DFT results

With HSE06, we obtain for a neutral Si vacancy (next to 2 Ge and 2 Si) in SiGe (space group P21/m) (48-atom cell) a calculated widest gap in the density of states around EF of 0.248 eV and a calculated E_LUMO − E_HOMO of 0.000 eV. In the lab, Si0.5Ge0.5 (alloy, amorphous) shows an optical gap of 1.43 eV (film, hydrogenated a-Si,Ge:H, about 50 at.% Ge, magnetron sputtered, Tauc plot).

With r²SCANh, we obtain for In substituting for Ta in Ba2LaTaO6 (space group C2/m) (1 in 4) (remark: doubtful: a hybrid seldom loses a moment, so this one has probably kept a false state from its start) a calculated widest gap in the density of states around EF of 4.432 eV, a calculated E_LUMO − E_HOMO of 0.000 eV, a total magnetic moment per cell of 0.000 μ_B and a maximum site-projected spin moment of 0.078 μ_B.

With PBEsol, we obtain for a (010)-oriented MgBeCd2Te4 surface (space group Cm) (film thickness 4.4 Å) a surface formation energy of 0.25 J m-2.

Calculations on BaAu2GeS2Se2 (space group P21212) with DD-r²SCANH yield a median energy of optical transitions of 6.109 eV.

Calculations on a (001)-oriented MoGaO3 surface (space group C2/c) (film thickness 7.8 Å) with HSE06 (remark: not the ground state; doubtful) yield a maximum site-projected spin moment of 2.504 μ_B.

Calculations on a (110)-oriented CoPt2 surface (space group I4/mmm) (film thickness 9.6 Å) with HSE06 yield a calculated band gap of 0.00 eV.

With LDA, we obtain for P replacing O (PO) (next to 6 La) in La3CdO4 (space group Pm-3m) (with 25% phosphorus) a density of states N(E) averaged over approximately EF ± 0.4 eV of 0.352 states/eV per atom.

Calculations on a sheet of CaO4Cl2 with LDA yield an IP of 5.00 eV.

Calculations on Co2NiAg (space group I4/mmm) with vdW-DF-C09 yield a density of states N(E) averaged over approximately EF ± 0.4 eV of 1.332 states/eV per atom, a near-EF spin polarization of -74.15 % and a maximum site-projected spin moment of 1.696 μ_B.

Calculations on a (10-10)-oriented Ta2IrAl3 surface (space group P63/mmc) (film thickness 13.3 Å) with PBEsol yield a work function φ of 4.03 eV.

With PBEsol, we obtain for a neutral missing Mg atom (VMg) (site 7 of 7) in Mg14GaSn (space group Amm2) (32-site supercell, all Δμ = 0 relative to the elemental phases) a defect formation energy of 0.72 eV.

Calculations on TiV3 (space group Cmcm) with LDA yield a density of states N(E) averaged over approximately EF ± 0.2 eV of 1.687 states/eV per atom.

With AM05, we obtain for Sc4RhZnGa2 (space group R-3m) a density of states N(E) averaged over approximately EF ± 0.4 eV of 0.572 states/eV per atom.

With HISS, we obtain for As replacing O (AsO) (3-fold site) in Ba3WO6 (space group C2/m) (1 in every 24 substituted) a calculated widest gap in the density of states around EF of 2.061 eV, a calculated E_LUMO − E_HOMO of 2.061 eV, a total magnetic moment per cell of 1 μ_B and a maximum site-projected spin moment of 0.531 μ_B.

Calculations on a neutral missing As atom (VAs) (site 3 of 4) in a sheet of SiAs2 (simulation box of 48 atoms) with r2SCAN yield an electron affinity of 5.15 eV.

With r²SCAN+rVV10, we obtain for Se replacing Si (SeSi) in CdSiP2 (space group I-42d) (1 in every 8 substituted) a substitutional energy of 3.19 eV.

Calculations on Ir replacing Co (IrCo) in La3CoSn (space group Pm-3m) (1 in every 8 substituted) with BLYP yield a density of states N(E) averaged over approximately EF ± 0.4 eV of 0.755 states/eV per atom.

Calculations on a neutral missing Fe atom (Va(Fe)) in Ta6VFe (space group I4/mmm) (32-site supercell, all Δμ = 0 relative to the elemental phases) with r²SCAN+rVV10 (remark: doubtful: it includes the strain energy of another functional's geometry) yield a defect formation energy of 3.01 eV.

Calculations on Sc4AgZn2In (space group R-3m) with MS0 yield a density of states N(E) averaged over approximately EF ± 0.4 eV of 0.706 states/eV per atom.

With HSE06, we obtain for a (110)-oriented Ta8Co surface (space group I4/mmm) (film thickness 6.8 Å) a calculated band gap of 0.00 eV.

With r2SCAN, we obtain for Ru replacing vanadium (Ru(V)) in paramontroseite VO2 (with 25% ruthenium) a density of states N(E) averaged over approximately EF ± 0.4 eV of 0.429 states/eV per atom and a maximum site-projected spin moment of 1.003 μ_B.

Calculations on a neutral Hf vacancy in Hf3RhCoCuAl3 (space group P-6) (27-atom cell, from the pure elements) with PET-OMat-S (machine-learned potential) yield a defect formation energy of 3.02 eV.

With r²SCAN+rVV10+SOC, we obtain for Pd replacing Pt (PdPt) (site 2 of 5) in Pt12GaSn3 (space group P4/mmm) (1 in every 24 substituted) (remark: doubtful: it includes the strain energy of another functional's geometry) a substitutional energy of -0.28 eV.

With r²SCAN-L, we obtain for MgAuCu2 (space group I4/mmm) a density of states N(E) averaged over approximately EF ± 0.4 eV of 0.295 states/eV per atom.

With PBEsol, we obtain for Ti5In2Bi (space group Fmmm) a density of states N(E) averaged over approximately EF ± 0.4 eV of 0.993 states/eV per atom.

Calculations on a (100)-oriented KAuBr3 surface (space group C2/m) (film thickness 16.2 Å) with HISS (remark: doubtful: it includes the strain energy of another functional's geometry) yield a surface formation energy of 0.13 J m-2.

With HSE06, we obtain for the neutral N interstitial (N(i)) in Pt2Pd5Al (space group Pbam) (32-site supercell, all Δμ = 0 relative to the elemental phases) (remark: doubtful: it includes the strain energy of another functional's geometry) a defect formation energy of 1.93 eV.

Calculations on Nb substituting for Mo in Na2MoO4 (space group Fddd) (1 in 4) with HSE06 yield a calculated widest gap in the density of states around EF of 4.618 eV, a calculated E_LUMO − E_HOMO of 0.683 eV, a total magnetic moment per cell of 1 μ_B and a maximum site-projected spin moment of 0.257 μ_B. When undoped Na2MoO4 (Fd-3m) is measured, the optical gap is 4.57 eV (absorption edge from [F(R)hv]^2 plot, UV-Vis diffuse reflectance).

With PET-OMat-S (machine-learned potential), we obtain for As on a lattice site (AsCu) in fcc Cu (1 in every 27 substituted) a substitutional energy of 0.21 eV.

With LDA, we obtain for P substituting for Sb (next to 3 Cd and 1 Sb) in Cd3Tl2Sb3 (space group P-1) (1 in 12) (remark: doubtful: it includes the strain energy of another functional's geometry) a substitutional energy of 0.15 eV.

With r2SCAN, we obtain for a neutral missing Nb atom (VNb) (site 2 of 3) in ordered Ta0.375Nb0.625 (space group P4/mmm) (simulation box of 32 atoms) a density of states N(E) averaged over approximately EF ± 0.4 eV of 1.305 states/eV per atom.

Calculations on Ti4Nb3WCu4 (space group I4mm) with r2SCAN yield an average volume per atom of 15.2 Å³ per atom.